## reaction HF + Si(GeH3)3(SiH2OH) → SiH2F(OH) + SiH(GeH3)3 in aqueous solution, undissociated solutes at 1 mol L⁻¹ in pure water, no explicit solvent molecules
LC-ωPBE-D3(BJ)/SMD//B3LYP-D4 results
remark: checked against only a few measurements; the continuum hydrates HF too weakly
Gibbs energy of reaction at 25 °C: -120.0 kJ/mol

## reaction NH2OH + Si(OH)2(SiH3)2 → Si(OH)2(ONH2)(SiH3) + SiH4 in aqueous solution, undissociated solutes at 1 mol L⁻¹ in pure water, no explicit solvent molecules
ωB97M-V/C-PCM//B3LYP-D4 results
remark: checked against only a few measurements
Gibbs energy of reaction at 25 °C: -117.5 kJ/mol

## reaction H2O + SiH2(SiH3)2 → SiH2(OH)(SiH3) + SiH4 in aqueous solution, undissociated solutes at 1 mol L⁻¹ in pure water, no explicit solvent molecules
LC-ωPBE-D3(BJ)/SMD//B3LYP-D4 results
remark: checked against only a few measurements
Gibbs energy of reaction at 25 °C: -58.8 kJ/mol

## reaction CH3C(O)OOH + GeH2(OH)(GeH3) → CH3COOH + GeH(OH)2(GeH3) in aqueous solution, undissociated solutes at 1 mol L⁻¹ in pure water, no explicit solvent molecules
PBE0-D3(BJ)/SMD//B3LYP-D4 results
remark: checked against only a few measurements
Gibbs energy of reaction at 25 °C: -374.4 kJ/mol

## reaction HCl + Ta(O)(OH)2(OTa(O)(OH)2) → Ta(O)Cl(OH)2 + Ta(O)(OH)3 in aqueous solution, undissociated solutes at 1 mol L⁻¹ in pure water, no explicit solvent molecules
PBE0-D3(BJ)/SMD//B3LYP-D4 results
remark: checked against only a few measurements
Gibbs energy of reaction at 25 °C: -14.3 kJ/mol

## the aqueous reaction H2O2 + H10Si5 (SMILES [SiH2]1[SiH2][SiH2][SiH2][SiH2]1) → H2O + H10OSi5 (SMILES O1[SiH2][SiH2][SiH2][SiH2][SiH2]1), undissociated molecules at 1 mol/L in pure water, no explicit solvent
PBE0-D3(BJ)/SMD//B3LYP-D4 results
remark: checked against only a few measurements
Gibbs energy of reaction at 25 °C: -461.3 kJ/mol

## reaction H2O + Hf(OH)3(OAl(OH)2(H2O)) → Al(OH)3(H2O) + Hf(OH)4 in aqueous solution, undissociated solutes at 1 mol L⁻¹ in pure water, no explicit solvent molecules
ωB97M-V/SMD//B3LYP-D4 results
remark: checked against only a few measurements
Gibbs energy of reaction at 25 °C: 12.1 kJ/mol
electronic energy of reaction: 45.6 kJ/mol

## reaction H2O + Si(OH)3(OSiF(OH)2) → SiF(OH)3 + Si(OH)4 in aqueous solution, undissociated solutes at 1 mol L⁻¹ in pure water, no explicit solvent molecules
ωB97M-V/SMD//B3LYP-D4 results
remark: checked against only a few measurements
Gibbs energy of reaction at 25 °C: 1.9 kJ/mol
electronic energy of reaction: 19.5 kJ/mol

## the aqueous reaction H2O + Si(OH)3(SiH2OH) → SiH2(OH)2 + SiH(OH)3, undissociated molecules at 1 mol/L in pure water, no explicit solvent
DLPNO-CCSD(T)/CBS//B3LYP-D4 plus ωB97M-V/SMD solvation results
remark: checked against only a few measurements
Gibbs energy of reaction at 25 °C: -131.3 kJ/mol

## the aqueous reaction SiF(NH2)3 + H2O → NH3 + SiF(OH)(NH2)2, undissociated molecules at 1 mol/L in pure water, no explicit solvent
ωB97M-V/C-PCM//B3LYP-D4 results
remark: checked against only a few measurements
Gibbs energy of reaction at 25 °C: -52.4 kJ/mol

## reaction H2O + SiH(OH)(SiH3)(OSiH3) → Si(OH)2(SiH3)(OSiH3) + H2 in aqueous solution, undissociated solutes at 1 mol L⁻¹ in pure water, no explicit solvent molecules
PBE0-D3(BJ)/SMD//B3LYP-D4 results
remark: checked against only a few measurements
Gibbs energy of reaction at 25 °C: -83.9 kJ/mol

## the aqueous reaction H3PO4 + H8O6Si4 (SMILES O[Si]1(O)O[SiH2]O[SiH2]O[SiH2]O1) → Si(OH)2(OP(O)(OH)2)(OSiH2OSiH2OSiH2OH), undissociated molecules at 1 mol/L in pure water, no explicit solvent
DLPNO-CCSD(T)/CBS//B3LYP-D4 plus ωB97M-V/SMD solvation results
remark: checked against only a few measurements
Gibbs energy of reaction at 25 °C: 27.4 kJ/mol

## the aqueous reaction SiHF2(SiH3) + H2O → SiF2(OH)(SiH3) + H2, undissociated molecules at 1 mol/L in pure water, no explicit solvent
ωB97M-V/C-PCM//B3LYP-D4 results
remark: checked against only a few measurements
Gibbs energy of reaction at 25 °C: -105.3 kJ/mol

## reaction Br2 + GaCl2(SbH2)(H2O) → SbH2Br + GaBrCl2(H2O) in aqueous solution, undissociated solutes at 1 mol L⁻¹ in pure water, no explicit solvent molecules
PBE0-D3(BJ)/SMD//B3LYP-D4 results
remark: checked against only a few measurements
Gibbs energy of reaction at 25 °C: -235.3 kJ/mol

## reaction HCl + Si(OH)3(OGe(OH)3) → Si(OH)4 + GeCl(OH)3 in aqueous solution, undissociated solutes at 1 mol L⁻¹ in pure water, no explicit solvent molecules
r²SCAN-D4/SMD//B3LYP-D4 results
remark: checked against only a few measurements
Gibbs energy of reaction at 25 °C: -32.8 kJ/mol

## the aqueous reaction HBr + Ge(OH)3(OGe(OH)3) → GeBr(OH)3 + Ge(OH)4, undissociated molecules at 1 mol/L in pure water, no explicit solvent
ωB97M-V/C-PCM//B3LYP-D4 results
remark: checked against only a few measurements
Gibbs energy of reaction at 25 °C: -29.7 kJ/mol

## reaction SiF2(OSiH3)2 + H2O2 → SiF2(OOH)(OSiH3) + SiH3(OH) in aqueous solution, undissociated solutes at 1 mol L⁻¹ in pure water, no explicit solvent molecules
ωB97M-V/C-PCM//B3LYP-D4 results
remark: checked against only a few measurements
Gibbs energy of reaction at 25 °C: 41.8 kJ/mol

## aqueous reaction HF + H15FOSi10 (SMILES O[Si]1(F)[SiH]2[SiH2][SiH]3[SiH2][SiH]([SiH2]2)[SiH2][SiH]1[SiH2]3) → H16F2OSi10 (SMILES O[Si](F)(F)[SiH]1[SiH2][SiH]2[SiH2][SiH2][SiH2][SiH]([SiH2]2)[SiH2]1), undissociated solutes at 1 mol L⁻¹ in pure water, no explicit solvent molecules
ωB97M-V/C-PCM//B3LYP-D4 results
remark: checked against only a few measurements
Gibbs energy of reaction at 25 °C: -110.9 kJ/mol

## reaction NH3 + SiH(SiH3)3 → Si(NH2)(SiH3)3 + H2 in aqueous solution, undissociated solutes at 1 mol L⁻¹ in pure water, no explicit solvent molecules
ωB97M-V/C-PCM//B3LYP-D4 results
remark: checked against only a few measurements
Gibbs energy of reaction at 25 °C: -1.6 kJ/mol

## aqueous-phase reaction of H3PO4 with GaCl2(SbH2)(H2O) to form P(O)(OH)2(OGaCl2(H2O)) and SbH3, undissociated solutes at 1 mol L⁻¹ in pure water, no explicit solvent molecules
r²SCAN-D4/SMD//B3LYP-D4 results
remark: checked against only a few measurements
Gibbs energy of reaction at 25 °C: -22.8 kJ/mol

## reaction H2O2 + Ta(O)(OH)2(NHTa(O)(OH)2) → Ta(O)(OH)2(NH2) + Ta(O)(OH)2(OOH) in aqueous solution, undissociated solutes at 1 mol L⁻¹ in pure water, no explicit solvent molecules
ωB97M-V/C-PCM//B3LYP-D4 results
remark: checked against only a few measurements
Gibbs energy of reaction at 25 °C: -13.5 kJ/mol

## the aqueous reaction Si(OH)2(CH3)(OSiH3) + H2O → Si(OH)3(CH3) + SiH3(OH), undissociated molecules at 1 mol/L in pure water, no explicit solvent
PBE0-D3(BJ)/SMD//B3LYP-D4 results
remark: checked against only a few measurements
Gibbs energy of reaction at 25 °C: 5.0 kJ/mol

## reaction HF + Sn(OH)3(OGa(OH)2(H2O)) → Ga(OH)3(H2O) + SnF(OH)3 in aqueous solution, undissociated solutes at 1 mol L⁻¹ in pure water, no explicit solvent molecules
r²SCAN-D4/SMD//B3LYP-D4 results
remark: checked against only a few measurements; the continuum hydrates HF too weakly
Gibbs energy of reaction at 25 °C: -25.0 kJ/mol

## the aqueous reaction HF + Sn(OH)3(OSi(OH)3) → SiF(OH)3 + Sn(OH)4, undissociated molecules at 1 mol/L in pure water, no explicit solvent
ωB97M-V/SMD//B3LYP-D4 results
remark: checked against only a few measurements; the continuum hydrates HF too weakly
Gibbs energy of reaction at 25 °C: -40.5 kJ/mol
electronic energy of reaction: -19.6 kJ/mol